First-principles data

Compound; Case; Method; Remark; Result
hydroxylated monoclinic ZrO2(-111), with 4.5 bridging OH per nm²; "Zr atom (in C9H17N2O3Zr; bonded to 2 N and 5 C, and to 2 O of the surface) of the adsorbed product of the step O-Zr(C5H5)(NMe2)2* + O3 → O-Zr(C5H5)(NMe2)(NMeCH2-OOOH)* (earlier: ZrCp(NMe2)3 binds at O-H and loses NMe2 as HNMe2), coverage 0.75 per nm²"; r²SCAN ΔSCF on r²SCAN+rVV10 geometries; "not checked against measurements; the product may have lower forms; less sure for a transition metal in a compound"; "Zr 3d5/2 core-level binding-energy shift relative to Zr bonded to 3 N and 5 C in gaseous ZrCp(NMe2)3 0.28 eV; initial-state part of the Zr 3d5/2 shift (relative to Zr bonded to 3 N and 5 C in gaseous ZrCp(NMe2)3) 1.22 eV; final-state (screening) part of the Zr 3d5/2 shift (relative to Zr bonded to 3 N and 5 C in gaseous ZrCp(NMe2)3) -0.94 eV"
Si3N4(0001) (β phase, NH2: 6.0 nm⁻², NH: 6.0 nm⁻²); "Zr atom (in C6H18N3Zr; bonded to 3 N, and to 2 N of the surface) of the adsorbed product of the step N-Zr(NEtMe)3* + NH3 → N-Zr(NH2)(NEtMe)2* + HNEtMe (earlier: Zr(NEtMe)4 binds at N-H and loses NEtMe as HNEtMe), areal coverage of 0.67 per square nanometer"; PBEsol ΔSCF on r²SCAN+rVV10 geometries; "not checked against measurements; the product may have lower forms; less sure for a transition metal in a compound"; core-level Zr 3d5/2 binding-energy shift (relative to Zr bonded to 4 N in gaseous Zr(NEtMe)4) -1.00 eV
bare Al(111); Zr atom (bonded to 3 N and 5 C, and to Al of the surface) of intact adsorbed ZrCp(NMe2)3, coverage 0.91 per nm²; RPBE ΔSCF on r²SCAN+rVV10 geometries; "not checked against measurements; partly dissociated, with a bond stretched by over 18%; less sure for a transition metal in a compound"; core-level Zr 3d5/2 binding-energy shift (relative to Zr bonded to 3 N and 5 C in gaseous ZrCp(NMe2)3, after adding the adsorbate-free surface's work function) -0.70 eV
α-cristobalite SiO2(101) with 4.9 single silanols per nm²; Zr atom (bonded to 4 O, and to O of the surface) of intact adsorbed Zr(OEt)4, coverage 0.61 per nm²; HSE06 ΔSCF on r²SCAN+rVV10 geometries; "not checked against measurements; less sure for a transition metal in a compound"; core-level Zr 3d5/2 binding-energy shift (relative to Zr bonded to 4 O in gaseous Zr(OEt)4) 0.28 eV
hydroxylated hexagonal La2O3(0001) (10.0 OH/nm²); "Zr atom (in C6H16N2Zr; bonded to 2 N, and to 3 O of the surface) of the adsorbed product of the step O-H* + O-Zr(NEtMe)3* → (O)2Zr(NEtMe)2* + HNEtMe (earlier: Zr(NEtMe)4 binds at O-H and loses NEtMe as HNEtMe), areal coverage of 0.83 per square nanometer"; r²SCAN ΔSCF on r²SCAN+rVV10 geometries; "not checked against measurements; one of several forms of this termination; the surface is metastable, as it has a lower form; the product may have lower forms; a little less sure, as it converged slowly; less sure for a transition metal in a compound"; "core-level Zr 3d5/2 binding-energy shift (relative to Zr bonded to 4 N in gaseous Zr(NEtMe)4) -1.46 eV; final-state (screening) part of the Zr 3d5/2 shift (relative to Zr bonded to 4 N in gaseous Zr(NEtMe)4) -0.58 eV"
bare C54-TiSi2(001); Zr atom (bonded to 3 N and 5 C, and to Si of the surface) of intact adsorbed ZrCp(NMe2)3, coverage 0.64 per nm²; RPBE ΔSCF on r²SCAN+rVV10 geometries; "not checked against measurements; the thin slab distorts; the surface is metastable, as it has a lower form; at best metastable, as a reacted form is lower; less sure for a transition metal in a compound"; core-level Zr 3d5/2 binding-energy shift (relative to Zr bonded to 3 N and 5 C in gaseous ZrCp(NMe2)3, after adding the adsorbate-free surface's work function) -0.70 eV
bare wurtzite ZnO(10-10); "Zr atom (in C9H17N2Zr; bonded to 2 N and 5 C, and to 2 O of the surface) of the adsorbed product of the step ZrCp(NMe2)3 → Zr(C5H5)(NMe2)2* + NMe2*, coverage 0.75 per nm²"; HSE06 ΔSCF on r²SCAN+rVV10 geometries; "not checked against measurements; the product may have lower forms; less sure for a transition metal in a compound"; Zr 3d5/2 core-level binding-energy shift relative to Zr bonded to 3 N and 5 C in gaseous ZrCp(NMe2)3 1.64 eV